Calculated properties

Within SevenNet-l3i5+D3(BJ) (machine-learned potential), rhombohedral AlIn2O6Sc (R3) (R3 ordering, 100% unlike pairs) is found to have an E − E(R3 order, 42% unlike pairs) of -1.854 meV atom⁻¹.